{"compound": "gas-phase dissociative electron attachment e⁻ + Si(nBu)F3 → Si(nBu)F2 + F⁻", "method": "r2SCAN-D4//ωB97X-D3(BJ)", "remark": "not checked against measurements", "thermochemical threshold energy at 0 K [eV]": 3.60}
{"compound": "Si dangling bond (backed by two O and one Si) with added H near the interface of SiO2 on Si(110)", "system": "a-SiO2 side of interface 1, d = 1.4 Å", "method": "hybrid DFT (HSE06)", "remark": "one site in one model; a lower structure may be missing; this method missed its lab check", "binding energy (positive if bound) relative to interstitial H 7.7 Å into the Si (Fermi level at the VBM of Si) [eV]": 1.80, "binding energy (positive if bound) relative to interstitial H 7.7 Å into the Si (Fermi level at mid-gap of Si) [eV]": 2.93, "binding energy (positive if bound) relative to interstitial H 7.7 Å into the Si (Fermi level at the CBM of Si) [eV]": 2.87}
{"compound": "a-SiO2 with a surface OH coverage of 4.1 per nm²", "system": "full inhibitor layer of pinacolborane (bound by HBpin + H* → BC6H12O2* + H2), 1.45 nm² surface unit cell, packing density 2.8 molecules/nm²", "method": "ωB97M-V//r2SCAN+rVV10", "remark": "r2SCAN+rVV10 missed its lab check on layers' densities and losses; one patch of a glass that a learned potential made; sensitive to the site; the slab has a lower form; this layer may not form", "mean reaction energy per molecule [eV]": -1.38, "reaction energy of putting back the most weakly held molecule [eV]": -1.02}
{"compound": "monoclinic HfO2", "space_group": "P21/c", "system": "Na on Hf's site, charge -2, spin 1/2, about C1 symmetry, nucleus: O with 1 O at 2.15 Å and 4 Hf at 2.19 to 2.31 Å, 2.15 Å from the atom with the most spin", "method": "hybrid DFT (HSE06)", "remark": "this charge is never the stable one", "isotropic ¹⁷O hyperfine coupling a [MHz]": -67.7, "axial ¹⁷O hyperfine coupling b (A∥ = a + 2b) [MHz]": -45.0, "quadrupole coupling eQVzz/h of ¹⁷O [MHz]": -4.13, "field-gradient asymmetry η": 0.08, "net spin on the atom (in its Voronoi cell) [electrons]": 0.270, "net s spin on the atom (in its PAW sphere) [electrons]": 0.010}
{"compound": "hafnium silicate", "space_group": "I4_1/amd", "system": "substitutional Al on the Si site, spin state with total moment 2 μB for defect charge +1 and 1 μB for defect charge 0", "method": "HISS", "remark": "the same atoms are lower as another defect; from an extrapolated curve; such values missed their lab check", "relaxation energy (charge +1, from the geometry of charge 0) [eV]": 1.36, "Huang Rhys factor (charge +1, from the geometry of charge 0)": 39}
{"compound": "amorphous InGaZnO4 (cooled at 270 K/ps)", "system": "Ga atom (bonded to 5 O; 3.78 Å from the defect) at an O vacancy holding one H (charge +1; as H on metal; the missing O was bonded to 2 In and 2 Ga; nearest metals Ga at 1.9 Å, In at 2.2 Å, Ga at 2.6 Å, In at 2.8 Å and In at 3.5 Å)", "method": "LAK on r2SCAN geometries", "remark": "such values missed their lab check; a learned potential made the glass", "quadrupole coupling C_Q of ⁷¹Ga [MHz]": -19.8}
{"compound": "LaF3(0001)", "system": "reaction La(OCH3)3* → La vacancy + La(OCH3)3(g) at a top La atom (originally bonded to 9 F), 1.33 nm² cell", "method": "rev-vdW-DF2//r2SCAN+rVV10", "remark": "not checked against measurements", "desorption energy of the etch product [eV]": 5.63}
{"compound": "the reaction CH2CCH* → CHCCH* + H* on Rh(211)", "method": "RPBE//rev-vdW-DF2", "remark": "not checked against measurements", "reaction energy (each species adsorbed separately) [eV]": -0.13}
{"compound": "O-vacancy defect near the interface between Si4O5N2 and Si(001)", "system": "0.3 Å into the amorphous Si4O5N2 from interface 1, total charge 0, reaction: Si-Si + H2O → Si-OH + H-Si", "method": "r2SCAN+rVV10", "remark": "one path at one site in one model; an end point may not be fully relaxed; more than one step, with one saddle converged; the path dips below its end; not checked against measurements", "reverse barrier [eV]": 0.81}
{"compound": "gaseous RuBr(CO)2⁺", "system": "singlet, cation of: bromodicarbonylruthenium", "method": "r2SCAN-D4//ωB97X-D3(BJ)", "electronic energy of the triplet relative to the singlet [eV]": 0.40}
{"compound": "amorphous AlN", "system": "one Kr atom", "method": "PBE0-D3(BJ) on r2SCAN+rVV10 geometries", "remark": "not checked against measurements; a learned potential made the glass; in some cells a lower path may be missing, or the gas only turns or shifts at the saddle", "barrier to permeation (highest point of the easiest path through the glass, relative to the free gas, median over 5 cells) [eV]": 8.49, "barrier to diffusion (highest point of the easiest path through the glass, relative to the lowest site, median over 5 cells) [eV]": 5.49}
{"compound": "Ga2O3 in the amorphous phase", "system": "O atom (bonded to 3 Ga; 2.77 Å from the defect) at an O vacancy (charge 0; the missing O was bonded to 3 Ga; nearest metals Ga at 1.4 Å, Ga at 1.6 Å, Ga at 2.1 Å, Ga at 3.0 Å and Ga at 3.4 Å)", "method": "LAK on r2SCAN geometries", "remark": "such values missed their lab check; a learned potential made the glass", "quadrupole coupling C_Q of ¹⁷O [MHz]": 6.21}
{"compound": "Sn-doped polar orthorhombic (Pca2_1) ZrO2 with Sn on 3.12% of the cation sites and uncompensated vacancies on 3.12% of the O sites", "system": "0 GPa, Zr31SnO62 quasirandom supercell, single configuration, single domain, 1-axis on the long axis, 3-axis on the polarization vector as defined from cubic fluorite", "method": "DFT (r2SCAN)", "remark": "not checked against measurements", "piezoelectric constant d33 [pm/V]": -2.3, "piezoelectric constant d31 [pm/V]": -4.4, "piezoelectric constant d32 [pm/V]": -4.0, "piezoelectric constant d15 [pm/V]": -5.9, "piezoelectric constant d24 [pm/V]": 9.1, "piezoelectric constant d33,f of a clamped film (along c) [pm/V]": -4.79}
{"compound": "dissociation of gaseous InFI⁺ into InF and I⁺", "method": "ωB97M-V//ωB97X-D3(BJ)", "remark": "not checked against measurements", "dissociation energy at 0 K [eV]": 2.96}
{"compound": "alpha-quartz GeO2", "space_group": "P3121", "system": "N on O's site, charge +1, spin 1, about C1 symmetry", "method": "r2SCAN on HSE06 geometries", "remark": "such values missed their lab check; a lower, rearranged state exists; not corrected for spin contamination", "zero-field splitting D (spin-spin part only) [MHz]": 51802, "size of the zero-field splitting E (spin-spin part only) [MHz]": 305}
{"compound": "CHNH2* on the Si-terminated RhSi(011) surface (MnP structure type, axes b < a < c)", "method": "optB88-vdW//rev-vdW-DF2", "remark": "the same calculation in rev-vdW-DF2 missed its lab check", "formation energy (against CH4(g), NH3(g) and H2(g)) [eV]": 1.12}
{"compound": "an isolated pair of neutral Ti and Sr atoms", "system": "lowest electronic state found, relative to the separate atoms", "method": "scalar-relativistic MP2", "remark": "not checked against measurements", "interaction energy (1.5 Å apart) [eV]": 16.83, "interaction energy (1.6 Å apart) [eV]": 11.49, "interaction energy (1.8 Å apart) [eV]": 5.313, "interaction energy (2 Å apart) [eV]": 2.562, "interaction energy (2.6 Å apart) [eV]": 0.917}
{"compound": "stack of amorphous SiO2 between Ru(0001) electrodes with 1.1 extra O atoms/nm²", "method": "LAK", "remark": "one small model of the interface", "number of Bader electrons gained by the electrode per interface area [per nm²]": -1.67}
{"compound": "gallium nitride", "space_group": "P6_3mc", "system": "Ga-site Mn at an a-type TED, Burgers vector 1/3⟨11-20⟩, line along [0001], glide plane (1-100), core structure: 5/7 ring, one defect per 10.4 Å of line", "method": "HSE06 on r2SCAN geometries", "remark": "not checked against measurements", "most stable charge state (at the core, Fermi level 51% of the way up the gap) [e]": 1, "most stable charge state (in the bulk, Fermi level 51% of the way up the gap) [e]": -1, "transition level above the bulk valence band (+1/-1, at the core) [eV]": 1.74, "transition level above the bulk valence band (+2/+1, in the bulk) [eV]": 0.45, "transition level above the bulk valence band (+1/0, in the bulk) [eV]": 0.85, "transition level above the bulk valence band (0/-1, in the bulk) [eV]": 1.62}
{"compound": "pristine Ru(0001)", "system": "reaction Ru(chd)(CO)3 → Ru(chd)(CO)2* + CO* (Ru(chd)(CO)3 = tricarbonyl(1,3-cyclohexadiene)ruthenium) at a full inhibitor layer of butylphosphonic acid (bound by BuPO3H2 → PC4H10O3* + ½ H2; 5.7 per nm²), supercell area 1.57 nm², p_gas = 10 Pa", "method": "transition-state theory on optB88-vdW//r2SCAN+rVV10", "remark": "not checked against measurements; a surface atom is drawn up, over an unknown barrier; from a constrained structure, not a true saddle; other bonds change too; the final products' energy is unknown; the reference layer relaxed to a lower form; the top may be a constrained point on the way into the layer; with estimated vibrations", "log10 of the net rate per site in s⁻¹, ignoring competing reactions (150 °C)": -67.1, "log10 of the net rate per site in s⁻¹, ignoring competing reactions (250 °C)": -55.0, "log10 of the net rate per site in s⁻¹, ignoring competing reactions (350 °C)": -46.8}
{"compound": "ZrO2 (polar orthorhombic, Pca2_1) co-doped with Al on 3.12% and Gd on 3.12% of cation sites, with charge-compensating vacancies on 1.56% of the O sublattice", "system": "0 GPa, Zr30AlGdO63 quasirandom supercell, single configuration, single domain, 1-axis on the long axis, 3-axis on the polarization vector as defined from cubic fluorite", "method": "DFT (PBEsol)", "remark": "not checked against measurements", "piezoelectric constant d33 [pm/V]": -2.7, "piezoelectric constant d31 [pm/V]": -2.9, "piezoelectric constant d32 [pm/V]": -2.8, "piezoelectric constant d15 [pm/V]": -2.8, "piezoelectric constant d24 [pm/V]": 12.1, "piezoelectric constant d33,f of a clamped film (along c) [pm/V]": -4.47}
{"compound": "H2O on a Ge(100)-(2×1) slab whose dimers each hold one OH and one H, with all OH on the same side of the row", "system": "non-dissociative adsorption, θ = 0.78 nm⁻²", "method": "r2SCAN+rVV10", "remark": "not checked against measurements", "adsorption energy (negative if bound) [eV]": -0.71}
{"compound": "a-InGaO (In:Ga = 1:1)", "system": "In atom (neighbours O at 2.05, 2.05, 2.10, 2.19 and 2.58 Å; nearest metal Ga at 3.18 Å; 4.23 Å from the defect) at an O vacancy (charge +1; the missing O was bonded to 3 In and 1 Ga; nearest metals In at 1.9 Å, In at 2.1 Å, Ga at 2.4 Å, In at 2.6 Å and In at 3.8 Å)", "method": "LAK on r2SCAN geometries", "remark": "a learned potential made the glass; this form is never the stable one in HSE06", "net s spin on the atom (in its PAW sphere) [electrons]": 0.003, "net p spin on the atom (in its PAW sphere) [electrons]": 0.004, "net d spin on the atom (in its PAW sphere) [electrons]": 0.001}
{"compound": "normal Zn-O bond near the interface of a-HfO2 on a-InGaZn4O7", "system": "0.2 Å into the amorphous HfO2 from interface 1, total charge 0, reaction: among the atoms of Zn-O + H2O, a step that breaks O-Hf and O-H and forms Ga-O, Zn-O, Zn-O, O-Hf and O-H", "method": "RPBE", "remark": "one path at one site in one model; the products have a lower arrangement; not checked against measurements", "energy of the final state relative to the neutral site alone and H2O in the gas [eV]": 1.20}